Computed values

We ran r2SCAN+rVV10 on the band of the symmetric Ru-O stretch of O bonded to three Ru (the higher in wavenumber of 2 such; one mode per cell) at the reacting site after the step RuO4 → RuO3* + O* on bare (0001)-oriented Ru (1.0 nm² supercell) (remark: the product may have lower forms) and found that its ⟨d⟩ of the stretching bonds is 1.982 Å and its Cartesian harmonic force constant k coupling the two atoms along their bond is 9.8 eV/Å².

When a Zr-for-Nb substitution in niobium nitride (Nb₄N₃) (space group I4/mmm) (energetically preferred site among the inequivalent ones) is calculated with DFT-r2SCAN, the partial charge on zirconium from Bader analysis is 1.86 e, the magnetic moment on the Zr atom is 0 Bohr magnetons, the trace of the relaxation volume tensor is 2.9 Å^3 and the closest Zr-N contact is 2.22 Å.

We ran DFT-PBEsol on the band of the up-and-down vibration of H bonded to three Mo (mixed with the in-plane vibration of H bonded to three Mo; the lower in wavenumber of 2 such; one mode per cell) at the reacting site after the step SiH3* → SiH2* + H* (earlier: SiH4 dissociates at its bond to H) on bare (110)-oriented Mo (1.1 nm² supercell) (remark: such values missed their lab check in r2SCAN+rVV10; the product may have lower forms) and found that its harm. freq. is 1126 1/cm.

When an extra Ag atom in amorphous SiO2 with one OH group to six Si (mean over cells' lowest sites) is calculated with DD-PBE0 on r2SCAN geometries (remark: not checked against measurements; the glass is a bond-switching model), the charge-state transition level (+/-) referenced to the VBM is 7.31 eV.

When randomly placed Pt atoms on W sites in W (space group Im-3m) (3.0 per 100 lattice sites) is calculated with DFT-PBEsol, the density of states at the Fermi level is 0.53 states/(eV atom).

When CH3N(CH2)CH3 adsorbed on Al-terminated D023-ZrAl3(110) is calculated with rev-vdW-DF2, the minimum bond length from adsorbed-species carbon to surface aluminum is 2.05 Å, the minimum bond length from adsorbed-species nitrogen to surface aluminum is 2.06 Å and the r_max(C–N), adsorbate-internal bonds is 1.51 Å.

When a Sn-for-La substitution in hexagonal La₂O₃ (space group P3̄m1) (N↑ − N↓ equivalent to 0 μB at q = +1 and 1 μB at q = 0, higher-lying local minimum at q = 0) is calculated with DFT-r2SCAN (remark: one charge is never the lowest (negative U); one vibration describes it poorly; such values missed their lab check), the S (q = +1, from the q = 0 geometry) is 58, the 1D effective phonon energy ħΩ, charge +1, +1/0 CCD is 31 meV and the 1D effective phonon energy ħΩ, charge 0, +1/0 CCD is 23 meV.

We ran DFT-HSE06 on interstitial Ir in wurtzite GaN (space group P63mc) (charge +2, spin 1/2, about Cs symmetry, nucleus: N with 1 Ir at 1.74 Å and 2 Ga at 1.90 to 2.12 Å, 1.74 Å from the atom with the most spin) (remark: this charge is never the stable one) and found that its a_iso(¹⁴N) is 11.1 MHz, its dipolar hyperfine coupling T of ¹⁴N (A∥ = A_iso + 2T) is 16.7 MHz, its spin density integrated over the atom's Voronoi cell is 0.312 electrons, its Ns↑ − Ns↓ in the atom's PAW sphere is 0.008 electrons and its PAW-sphere p spin population of the atom is 0.213 electrons.

When the formation of Ti(NH₂)* and CH₃CH(CH₃)OH* from Ti(CH₃CH(CH₃)OH)(NH₂)* on TiN(100) terminated by both N and Ti atoms is calculated with r2SCAN+rVV10//rev-vdW-DF2 (remark: the same calculation in rev-vdW-DF2 missed its lab check; only an estimate, as no saddle converged), the activation barrier relative to the adsorbed reactant is 0.53 eV.

When the band of the antisymmetric C-H stretch of CH2 bonded to C and Si (mixed with the antisymmetric C-H stretch of CH2 bonded to two C; one mode per cell) at the reacting site after the step O-H* + Si(nPr)Cl3 → O-Si(nPr)Cl2* + HCl on hydroxylated monoclinic HfO2(-111), with 2.3 terminal OH and 2.3 bridging OH per nm² (1.3 nm² cell) is calculated with DFT-PBEsol (remark: such values missed their lab check in r2SCAN+rVV10; the product may have lower forms), the harm. freq. is 2995 1/cm.

We ran r2SCAN+rVV10//rev-vdW-DF2 on the reaction 1/4 [CuCl]4(g) + 1/4 B2H6(g) → Cu(s) + 1/2 BHCl2(g) + 1/2 H2(g) (remark: this method missed its lab check, putting depositions too far uphill) and found that its ΔE_rxn (electronic) is -0.58 eV, its Gibbs free energy change at 200 °C for gaseous reactants and products each at 1 bar is -0.89 eV, its Gibbs free energy change at 300 °C for gaseous reactants and products each at 1 bar is -0.94 eV and its Gibbs free energy change at 400 °C for gaseous reactants and products each at 1 bar is -0.99 eV.

We ran DD-r2SCAN on a Pt-for-Ti substitution in rutile (TiO₂) (total spin moment of 1 μB in the -1 charge state and 0 μB in the -2 charge state) (remark: the spin is unsure; depends on the cell's size; such barriers missed their lab check, and real ones can be far lower) and found that its classical barrier for electron capture at charge state -1 (configuration-coordinate diagram) is 0.00 eV and its Marcus barrier height for electron trapping at the defect with charge -1 is 0.00 eV.